DFT results

(11-20) Sb1 Sc2 Te1 surface [R-3m, rhombohedral], 4.1 Å film by TASK => work function 3.09 eV
I1 O1 Pu1 [P4/nmm, tetragonal], two-dimensional (2D) nanosheet, 1 layer by rev-vdW-DF2+SOC (remark: doubtful) => work function 4.55 eV
Se5 Ta1 Te1 Zr2 [Cm, monoclinic], two-dimensional (2D) nanosheet, 1 layer by rev-vdW-DF2 (remark: doubtful) => work function 5.05 eV
PuSb2 [Cmce], (110) surface, 8.6 Å film by optPBE-vdW => work function 3.89 eV
(110) Ir1 Ta1 Zn2 surface [F-43m, cubic], 6.5 Å film by MGGAC => work function 4.66 eV
(010) Co1 Ni1 Zr2 surface [P21/m, monoclinic], 8.0 Å film by DFT-LDA => work function 4.21 eV
Cu3Sn2Bi [P63/mmc], (10-10) surface, 3.6 Å film by DFT (PBEsol) (remark: doubtful: the k-mesh, or the interpolation on it, may be too coarse) => work function 4.34 eV
(11-20) As1 P1 Sc2 surface [R-3m, rhombohedral], 5.6 Å film by DFT (r2SCAN) => work function 4.30 eV